DFT results

silicon at the Σ5 (210)[001] symmetric tilt grain boundary in fcc iridium, solute concentration at the boundary of 1 atom/0.83 nm² / PBEsol (remark: the same calculation in r2SCAN missed its lab check) / E$_{seg}$ at the most favorable segregation site, relative to a substitutional site in bulk Ir (negative if bound) -1.28 eV